DFT results

DFT-r2SCAN run on Co2Al3 [I4/mmm] finished: V/N = 12.2 Å3/atom
DFT-PBEsol run on Ti2VCN2 [Immm] finished: V/N = 9.2 Å3/atom